Calculated properties

At the r2SCAN level, a nanosheet of Sn2GeTe3Se3 (remark: doubtful: it includes the strain energy of another functional's geometry) shows an energy of mixing from Sn2GeSe6 and Sn2GeTe6 as such sheets of 33.79 meV/atom.
According to r2SCAN, a sheet of Sn2GeTe5Se (remark: doubtful: it includes the strain energy of another functional's geometry) has an energy of mixing from Sn2GeSe6 and Sn2GeTe6 as such sheets of 22.00 meV/atom.
At the PET-MAD-S 1.6 (machine-learned potential) level, a nanosheet of Sn2GeTe2Se4 shows an energy of mixing from Sn2GeSe6 and Sn2GeTe6 as such sheets of 13.37 meV/atom.